Calculated properties

Formula, Symmetry, Case, Method, Remark, Isotropic ¹⁷⁷Hf hyperfine coupling a [MHz], Axial ¹⁷⁷Hf hyperfine coupling b (A∥ = a + 2b) [MHz]
monoclinic HfO2, -, "Rh interstitial defect (Rh(i)), charge +2, spin 1/2, about Ci symmetry, nucleus: Hf with 7 O at 2.02 to 2.29 Å, 4.72 Å from the atom with the most spin, mean of 2 alike", HSE06, hardly checked against measurements for such a metal; the isotropic part lacks core polarization, 6.84, 1.23
HfZrO4, Pc, "Sr on Hf's site next to Sr on Hf's site, polar orthorhombic phase, Hf and Zr in alternate (001) planes, charge -1, spin 1/2, about C1 symmetry, nucleus: Hf with 7 O at 2.04 to 2.28 Å, 3.11 Å from the atom with the most spin", HSE06, this charge is never the stable one; the isotropic part lacks core polarization, -5.24, -0.26